* hexagonal Sc$_2$ZnC (scandium zinc carbide) (space group P6$_3$/mmc, #194): r²SCAN interband ε2 (0.5 eV) 41, interband ε2 (0.75 eV) 47, interband ε2 (1 eV) 36, interband ε2 (1.25 eV) 18, interband ε2 (1.5 eV) 9.9, interband ε2 (2 eV) 11
* orthorhombic Na$_4$Au$_2$BiSb (sodium gold bismuth antimonide) (space group Amm2, #38): r2SCAN+rVV10 distance to the next valence band 0.11 eV
* tetragonal ZrRh$_5$Si (zirconium rhodium silicide) (space group P4/mmm, #123): r²SCAN theoretical band gap 0.00 eV
* K2Rh2USe6 (space group C2/m): r2SCAN+rVV10 shifted to the HSE06 gap refractive index at 589 nm (perpendicular to the ab plane) 2.65, refractive index at 589 nm (at 17° from b) 3.40, refractive index at 589 nm (at 17° from a) 3.58
* CDO-type zeolite SiO$_2$ (space group Cmcm, #63): r²SCAN electron mass (along c) 0.58 m_e, electron mass (along a) 0.61 m_e, electron mass (along b) 0.72 m_e [experimental value: SiO2 (amorphous): electron mass 0.5 m_e (film, tunnelling effective mass, thermally grown thin oxide, Fowler-Nordheim tunnelling)]
* CaOBr2 (space group Cm): r²SCAN energy of formation -1.71 eV per atom
* Y10PtIn3 (space group P63/mmc): r²SCAN mean Bader basin volume (Y) 23.5 Å³, mean Bader basin volume (Pt) 41.0 Å³, mean Bader basin volume (In) 42.9 Å³
* BaNbV2O8 (space group P-3m1): r2SCAN+U mean Bader basin volume (Ba) 25.0 Å³, mean Bader basin volume (Nb) 9.4 Å³, mean Bader basin volume (V) 7.9 Å³, mean Bader basin volume (O) 17.2 Å³
* tetragonal LaRhSi$_3$ (lanthanum rhodium silicide) (space group I4mm, #107): r²SCAN states at the Fermi level 0.36 per eV per atom
* orthorhombic ScVO$_2$Br$_2$ (space group Pmm2, #25): r2SCAN+U+rVV10 mean Bader charge (Sc) 2.04 e, mean Bader charge (V) 1.85 e, mean Bader charge (O) -1.33 e, mean Bader charge (Br) -0.62 e
* tetragonal Y-Sc-Zn compound YSc$_5$Zn$_4$ (space group P4/mmm, #123): r²SCAN interband ε2 (3 eV) 10, interband ε2 (5 eV) 6.1
* K2SrSnSe4 (space group I-42m): r2SCAN+rVV10 volume 29.4 Å³ per atom